Calculated properties

formula  space group  system  functional  isotropic part of the surface stress tensor (positive for tension) [N/m]
(11$\bar{2}$0)-oriented ordered Mg$_{0.125}$Zn$_{0.875}$O surface  #156  outermost layer half a layer of Zn$_4$O$_4$, subsurface MgZn$_3$O$_4$  DFT-r2SCAN  -0.7